alpha-quartz silicon(IV) oxide, S$_{O}$–O$_{i}$, charge -1, spin 1/2, about C1 symmetry, nucleus: S with 1 Si at 2.09 Å and 1 O at 2.40 Å, part of the defect and with the most spin
functional: r²SCAN on HSE06 geometries
remark: this charge is never the stable one
quadrupole coupling eQVzz/h of ³³S: -36.2 MHz
net spin on the atom (in its Voronoi cell): 0.728 electrons

monoclinic hafnium(IV) oxide (P2$_1$/c, #14), Ba$_{Hf}$–S$_{O}$, charge +1, spin 1/2, on the O site with 3 Hf at a mean 2.08 Å, about C1 symmetry, nucleus: S with 2 O at 1.66 to 2.02 Å, 3 Hf at 2.48 to 3.21 Å and 1 Ba at 2.84 Å, part of the defect and with the most spin
functional: DD-PBE0 on HSE06 geometries
remark: this charge is never the stable one; the sign means little, as η is near 1
quadrupole coupling eQVzz/h of ³³S: -47.8 MHz